Crystal & Symmetry & System & Functional & Remark & ¹⁷⁷Hf Fermi contact hyperfine interaction [MHz] & Dipolar ¹⁷⁷Hf hyperfine coupling constant T (A∥ = a_iso + 2T) [MHz] \\
\hline
baddeleyite-type hafnium dioxide & - & W(Hf)-Sr(Hf) pair, charge +1, spin 1/2, about C1 symmetry, nucleus: Hf with 7 O at 2.02 to 2.24 Å, 3.08 Å from the atom with the most spin & HSE06 & this charge is never the stable one; the isotropic part lacks core polarization & -7.55 & -0.37 \\
theta-aluminium oxide & - & Hf(Al), charge 0, spin 1/2, on the Al site with 6 O at a mean 1.93 Å, about Cs symmetry, nucleus: Hf with 6 O at 2.04 to 2.25 Å, part of the defect and with the most spin & HSE06 & hardly checked against measurements for such a metal; the orbital term is left out, and may be large; the isotropic part lacks core polarization & 227 & -11.1 \\
baddeleyite (zirconium oxide) & - & Hf(Zr)-Cl(O) pair, charge 0, spin 1/2, on the O site with 3 Zr at a mean 2.09 Å, about C1 symmetry, nucleus: Hf with 6 O at 2.03 to 2.34 Å and 1 Cl at 2.42 Å, part of the defect, 4.63 Å from the atom with the most spin & r2SCAN on HSE06 geometries & hardly checked against measurements for such a metal; the isotropic part lacks core polarization & 1.26 & 0.13 \\
hafnium zirconate & Pc & Ti(Hf)-La(Zr) pair, polar orthorhombic phase, Hf and Zr in alternate (001) planes, charge -2, spin 1/2, about C1 symmetry, nucleus: Hf with 7 O at 2.05 to 2.27 Å, 3.56 Å from the atom with the most spin & DD-PBE0 on HSE06 geometries & hardly checked against measurements for such a metal; the isotropic part lacks core polarization & 5.83 & 0.36 \\
zircon-type hafnium orthosilicate & - & Si(Hf)-La(Hf) pair, charge -2, spin 1/2, about C1 symmetry, nucleus: Hf with 8 O at 2.00 to 2.36 Å, 3.94 Å from the atom with the most spin & r2SCAN on HSE06 geometries & the isotropic part lacks core polarization & -1.93 & -0.08 \\